Calculations on aluminium orthophosphate (Pnma) with DFT (r2SCAN) yield a theoretical density of 3.33 g/cm^3, an energy relative to competing phases of 66 meV atom⁻¹ and a cohesive energy of the solid of 5.85 eV atom⁻¹. In the lab, AlPO4 (berlinite, P3121) shows a density of 2.58 g/cm³. Calculations on PtZr₂Sb₄ (P2₁/m) with r2SCAN+rVV10 yield a theoretical density of 8.72 g/cm^3, an energy relative to competing phases of 218 meV atom⁻¹, a cohesive energy of the solid of 4.72 eV atom⁻¹ and a total DOS at the Fermi energy of 0.48 per eV per atom. Calculations on WMg₂O₅ (P1̄) (non-spin-polarized) with r2SCAN+U yield a theoretical density of 5.93 g/cm^3. When WMg2O5 (monoclinic) is measured, the density is 5.6 g/cm³. Calculations on Lu2IrO5 (C2/m) with DFT (r2SCAN) yield a theoretical density of 10.16 g/cm^3, a cohesive energy of the solid of 6.46 eV atom⁻¹ and a total DOS at the Fermi energy of 0.066 per eV per atom.